[HSE06] Ge-O• near GeO2/Ge(001) (model 2), 4.3 Å deep in a-GeO2, measured from interface 2 (remark: one site in one model; shallow levels aren't counted): stable charge across the gap of Ge = -1 e